Computed values

* hexagonal CuIn2GeO6 (P-6m2, No. 187), +2.4% (0001) biaxial strain: DFT-r2SCAN computed VBM–CBM gap 0.00 eV
* WSeTe, 2D sheet: WC computed VBM–CBM gap 1.43 eV